The ligand transfer F* + SiBr4 → Br* + SiFBr3, which hands Br to a top Hf atom (originally bonded to 6 F) on HfF₄(100) surface (1.52 nm^2 surface supercell) was studied in r²SCAN+rVV10 (remark: not checked against measurements), where its energy of adsorption before the reaction step (negative if bound) equals -0.62 eV, its ΔE_rxn (separated reactants → adsorbed products, before desorption) equals -0.76 eV and its overall reaction energy for the lowest-energy surface structure found, separated reactants to separated products equals -0.31 eV.
Ta migration by the interstitial mechanism in NiSi2 in Fm-3m was studied in PBEsol on r²SCAN geometries (remark: not checked against measurements; a lower path may be missing), where its activation energy for migration in three dimensions equals 5.12 eV and its highest saddle-point energy along the Ta diffusion path relative to bulk Ta equals 5.49 eV.
Si₂H₆(ads) → SiH₃SiH₂(ads) + H(ads) on Rh(211) with 1.7 nm⁻² of preadsorbed hexafluoroacetylacetonate (1.78 nm² cell, hfac: hexafluoroacetylacetonate) was studied in harmonic transition-state theory on optB88-vdW//rev-vdW-DF2 (remark: the same calculation in rev-vdW-DF2 missed its lab check on clean surfaces' barriers; the layer rearranges into a higher form than its reference, and a lower one may exist; an adsorbate has partly split; an adsorbed state may be short-lived; the layer has a lower arrangement that the search missed; the search may have missed a lower arrangement of the layer; the saddle is mainly another motion than the bond's breaking), where its log10 of the reverse rate constant in s⁻¹ at 300 °C, per site at unit coverages equals -13.3.
Within DFT (PBEsol), Ru_Al at the Σ5(210)[001] STGB in RuAl (CsCl structure) (areal solute density 0.84 atoms/nm²) (remark: not checked against measurements) is found to have a minimum E_seg with respect to an equivalent bulk RuAl site (negative if bound) of -0.83 eV.
Within HSE06-D3(BJ)//r²SCAN+rVV10, the etch step Cl(g) → Cl (on its neighbour Si), with none of the surface's bonds parted (the first reaction of Cl• near the Si-Si back bond of (*Ge)(*GeCl)(*Si)SiCl) on Si₀.₅Ge₀.₅(100) 2×1 with a single Cl bonded to each dimer atom (1.22 nm^2 surface supercell) (remark: not checked against measurements; its electronic state is in doubt; one random arrangement of the alloy; without the halogen atom's spin-orbit coupling) is found to have an energy change from the separated reactants to the product of -1.20 eV.
A Si–Hf defect pair (Si_N–Hf_Si) in beta-Si₃N₄ (charge 0, spin 1/2, on the N site with 3 Si at a mean 1.74 Å, about C1 symmetry, nucleus: Si with 4 N at 1.71 to 1.73 Å, 5.14 Å from the atom with the most spin) was studied in HSE06 hybrid DFT (remark: the isotropic part lacks core polarization), where its ²⁹Si HFC A_xx (principal value of smallest magnitude) equals -9.95 MHz, its ²⁹Si principal hyperfine coupling constant (intermediate in magnitude) equals -10.1 MHz and its ²⁹Si HF tensor principal value A_ii (largest in magnitude) equals -12.6 MHz.
The Ru_Cu–Ti_Cu defect pair in cubic Cu in Fm3̄m, cubic (supercell of 108 sites, pair distance 2.34 Å, ideal sites 2.53 Å apart, 4 shared host neighbours) was studied in r2SCAN meta-GGA, where its μ(Ru) equals 0.00 μB and its μ(Ti) equals 0.00 μB.
Within r²SCAN+rVV10, the reaction Co(CO)3(NO) → Co(CO)2(NO)* + CO (neutral ligand's displacement) on hydroxylated (1̄11) surface of monoclinic HfO₂, bearing 2.3 terminal and 2.3 bridging OH groups per square nanometre (periodic surface cell, 1.31 nm²) is found to have a d(Co–O) at the TS (bond formed) of 2.10 angstrom, a TS bond length of the Co–C bond that is cleaved of 2.50 angstrom and a lower bound on the imaginary frequency of the transition state of 127 cm⁻¹.
CoAl in Pm-3m (under a constant hydrostatic pressure of 8 GPa, in tension along [111], other stresses relaxed, stress and strain counted from the hydrostatic state) was studied in DFT (PBEsol), where its true stress at 15% tensile strain equals 31.7 GPa, its true stress at 17.5% tensile strain equals 33.1 GPa, its true stress at 20% tensile strain equals 34.0 GPa, its true stress at 22.5% tensile strain equals 34.6 GPa, its true stress at 25% tensile strain equals 34.9 GPa and its true stress at 27.5% tensile strain equals 34.8 GPa.
Within r2SCAN meta-GGA, an ordered alloy with Ge substituting for 1 of 16 Mo atoms in Mo in Im3̄m, cubic (neutral Mo₁₅Ge supercell, space group Pm-3m, uniaxial tension along [100], transverse stresses relaxed) is found to have a true stress at 1% tensile strain of 3.32 GPa, a true stress at 2.5% tensile strain of 7.95 GPa, a true stress at 5% tensile strain of 14.7 GPa, a true stress at 7.5% tensile strain of 20.0 GPa, a true stress at 10% tensile strain of 23.8 GPa and a true stress at 12.5% tensile strain of 25.5 GPa.
Within scalar-relativistic CCSD(T), an isolated system of two neutral lutetium atoms (spin-polarized (unrestricted), lowest state found) (remark: unlike r2SCAN's) is found to have a number of unpaired electrons (n_α − n_β) at r = 1.2 Å of 0.00, a number of unpaired electrons (n_α − n_β) at r = 1.8 Å of 0.00 and a number of unpaired electrons (n_α − n_β) at r = 2.2 Å of 2.
SiBr2I2 adsorbed on Mo/Si-terminated tetragonal MoSi2(110) was studied in detailed balance with unit sticking on r²SCAN+rVV10//rev-vdW-DF2 (remark: the same calculation in rev-vdW-DF2 missed its lab check on binding energies), where its lg(k_des/s⁻¹) at T = 200 °C equals -12.1, its lg(k_des/s⁻¹) at T = 300 °C equals -7.0 and its lg(k_des/s⁻¹) at T = 400 °C equals -3.5.
B on Mg's site next to Ti on Mg's site in MgO in Fm-3m (charge +3, atom: O with 1 Ti at 1.92 Å and 4 Mg at 2.07 to 2.20 Å, 1.9 Å from the defect) was studied in PBEsol ΔSCF on r²SCAN geometries (remark: such values missed their lab check), where its ΔBE(O 1s) vs. defect-free bulk equals 1.25 eV.
a single F-for-O substitution in an amorphous oxide with cation composition In:Ga:Zn = 1:3:2 (per-site values, averaged) was studied in HSE06 hybrid DFT (remark: a learned potential made the glass; not checked against measurements; some of its traps are shallow in r2SCAN, and may ionise in a larger cell), where its transition level ε(+/-) measured down from the CBM equals -0.36 eV.
an Ir monomer on a pseudomorphic Cu monolayer supported on Ir(111) was studied in transition-state theory on r²SCAN+rVV10 (remark: not checked against measurements; it's partly embedded in the top layer; the added element's arrangement is assumed; the prefactor is assumed, and may be tenfold off), where its per-path rate constant for adatom exchange with a surface atom at 25 °C equals 1.7e+09 s⁻¹, its per-path rate constant for adatom exchange with a surface atom at 100 °C equals 9e+09 s⁻¹, its per-path rate constant for adatom exchange with a surface atom at 250 °C equals 5.9e+10 s⁻¹ and its per-path rate constant for adatom exchange with a surface atom at 400 °C equals 1.7e+11 s⁻¹.
rs-AlN with 25 cation% Mg and 25 cation% Sn (unstressed, disorder represented by a single Al₂₄Mg₁₂Sn₁₂N₄₈ quasirandom cell) was studied in r²SCAN+rVV10, where its cell volume per cation equals 19.38 Å³.